## the reaction CH3OH* → CH3* + OH* on Rh(111) precovered with 1.9 (EtCp) per nm², 1.57 nm² cell
optB88-vdW//rev-vdW-DF2 results
remark: the same calculation in rev-vdW-DF2 missed its lab check on clean surfaces' barriers; it binds differently on the clean surface; the clean surface's cell may differ in width
ΔΔE_TS (covered − clean, each vs. gas phase): 0.28 eV

## reaction MoCl4* + H* -> MoCl3* + HCl* on silicon-terminated Mo3Si(110) precovered with 14.8 H/nm², lateral cell area: 1.35 nm²
rev-vdW-DF2 results
remark: this method missed its lab check on clean surfaces' barriers; an adsorbed state may be short-lived; the layer rearranges into a higher form than its reference, and a lower one may exist; the barrier may be too low, as DFT didn't follow the whole path; only an estimate, as no saddle converged
transition-state energy relative to the separately adsorbed reactants: 2.62 eV

## non-crystalline SiOₓ of composition x = 1.75 (Si40O70 cell), reaction Si-Si + NH3 → Si-NH2 + H-Si of one molecule with one Si-Si bond, one site selected for a low-lying transition state, d(Si–Si) = 2.37 Å, attacked Si with 3 O and 1 Si neighbors, leaving Si with 3 O and 1 Si, ∠ at the latter = 107°, 110° and 112° from this bond
PBE0-D3(BJ) on r2SCAN+rVV10 geometries results
remark: the glass is a bond-switching model
calculated supercell bandgap at the Γ point prior to insertion of the molecule: 6.54 eV
calculated cell bandgap at the Γ point with the molecule adjacent, prior to reaction: 6.58 eV
calculated zone-centre energy gap of the cell at the reaction's saddle point: 4.73 eV
calculated Γ-point band gap of the product supercell: 6.69 eV

## tetragonal HfSiO4 (I4_1/amd), vacancy on the Si sublattice, charge +2, spin 2, about Cs symmetry, nucleus: Si with 5 O at 1.65 to 1.86 Å, part of the defect, 3.28 Å from the atom with the most spin
DD-PBE0 on HSE06 geometries results
remark: a lower, rearranged state exists; the state is in doubt; the isotropic part lacks core polarization
A_iso(²⁹Si): 10.3 MHz
²⁹Si anisotropic hyperfine parameter b (with A∥ = a + 2b): -0.13 MHz

## MgO (Fm-3m), vanadium (V, which isn't a vacancy) on Mg's site, in its lowest form at each charge
HSE06 results
remark: the supercell may bias an open shell's anisotropy; not checked against measurements
elastic dipole P at charge +1, Fermi level at the valence band maximum, with Pij = P δij (positive for expansion of the host): 0.3 eV

## clean (111) surface of aluminum, gain peak (mostly the umbrella of CH3 bonded to Al) in the infrared difference spectrum (after less before, reacting groups only, field normal to the surface, 20 cm-1 line width) of the step SiMe3* → SiMe2* + Me* (earlier: SiMe3(NMe2) dissociates at its bond to NMe2), A_cell = 1.1 nm²
r2SCAN+rVV10 results
remark: such values missed their lab check in r2SCAN+rVV10; the product may have lower forms
harmonic frequency ω: 1185 1/cm

## bare AlN(10-10) surface, Zn atom (in C2H5Zn; bonded to C, and to N of the surface) of the adsorbed product of the step ZnEt2 → ZnEt* + Et*, surface coverage 1.08 nm⁻²
PBEsol ΔSCF on r2SCAN+rVV10 geometries results
remark: not checked against measurements; the product may have lower forms
Zn 2p3/2 binding-energy shift from the gas-phase ZnEt2 reference (Zn bonded to 2 C): -0.93 eV

## reconstructed α-cristobalite SiO2(101) bearing NH2, after adsorption of 4.9 HF/nm², A = 1.63 nm² per surface cell
r2SCAN+rVV10 results
remark: from a provisional projection; the surface is metastable, as it has a lower form
mean ICOHP for F-Si pairs where the added F binds to 1 Si: -8.11 eV
average covalent bond order ICOBI between F and Si for newly added F bonded to 1 Si: 0.59

## amorphous Ga-Zn oxide (Ga:Zn = 5:1), Ga atom (bonded to 5 O; 3.84 Å from the defect) at an O vacancy holding one H (charge -1; as H on metal; the missing O was bonded to 2 Ga and 1 Zn; nearest metals Ga at 1.4 Å, Ga at 1.8 Å, Zn at 2.8 Å, Ga at 3.2 Å and Ga at 3.3 Å)
HSE06 on r2SCAN geometries results
remark: such values missed their lab check; a learned potential made the glass; metals trap two of the electrons
C_Q (e²qQ/h) of ⁷¹Ga: -11.1 MHz

## dissociation of adsorbed HCOOH into adsorbed COOH and H on Cl-precovered Mo(321) (7.2 Cl atoms per nm²), lateral cell area: 1.11 nm²
harmonic transition-state theory on optB88-vdW//rev-vdW-DF2 results
remark: the same calculation in rev-vdW-DF2 missed its lab check on clean surfaces' barriers; the barrier may be too high, as the path starts above the reactants' lowest state; any barrier to entering the layer is left out
log₁₀ of the reaction probability per gas-surface collision at 300 °C, without blocking by the layer: -1.6

## amorphous In-Ga-O with In:Ga = 1:5, O atom (bonded to 3 Ga at 1.84 to 1.89 Å) (the 3rd highest in coupling of 3 such), defect-free, melt-quenched sample 6
r2SCAN results
remark: such values missed their lab check; a learned potential made the glass
¹⁷O quadrupolar coupling constant C_Q: 5.29 MHz
quadrupolar asymmetry parameter ηQ: 0.45

## free-standing Hf0.5Zr0.5O2 slab (parent phase: tetragonal P42/nmc, orientation: (101), cation layers: 6), indexed on a 3.6 × 3.6 × 5.2 Å cell, Hf and Zr in alternate planes, with 2 H2O taken up on each face, doped with 2 N for O and 1 O vacancy per 45 Å² cell, dopants in the outermost cation layer at the face with the higher vacuum level before doping
LDA on r2SCAN+rVV10 geometries results
remark: the same calculation in r2SCAN+rVV10 missed its lab check
segregation energy E_seg relative to the slab center (negative = favorable): -1.184 eV per N